{"compound": "BaPdPtSn2", "space_group": "No. 119", "method": "r2SCAN meta-GGA", "Ba 5p electron count per atom (filled states)": 6.0, "centre of gravity of the occupied Ba 5p states with respect to the Fermi energy [eV]": -13.67, "Pd 4d electron count per atom (filled states)": 9.4, "centre of gravity of the occupied Pd 4d states with respect to the Fermi energy [eV]": -3.11, "Pt 5d electron count per atom (filled states)": 9.2, "centre of gravity of the occupied Pt 5d states with respect to the Fermi energy [eV]": -3.21}
{"compound": "Rb2Li4BiSb", "space_group": "Pmm2", "method": "r2SCAN+rVV10 shifted to the HSE06 gap", "calculated optical absorption onset relative to Eg [eV]": 0.58, "photon energy hν at the 10 per micron onset of direct absorption [eV]": 2.36, "α_direct at λ = 589 nm [per μm]": 4.6, "η_max of an ideal 0.5 μm thick solar cell (direct transitions only) [%]": 22.2}